{"formula": "SrAl₂TiO₆", "sg": "R32", "xc": "DFT (r2SCAN)", "harmonic mean of the directional hole effective masses [mₑ]": 1.329}
{"formula": "Sr2CdFeO4", "sg": "I4/mmm", "case": "-2.4% biaxial strain in the (100) plane", "xc": "DFT (PBEsol)", "c-axis lattice parameter [angstrom]": 6.536, "mass density [g/cc]": 6.219, "mean NN distance [angstrom]": 2.092, "shortest Cd–X distance (X in the first shell) [angstrom]": 2.218, "d_max from Cd to its first coordination shell [angstrom]": 2.218, "(100) out-of-plane strain [%]": 1.150}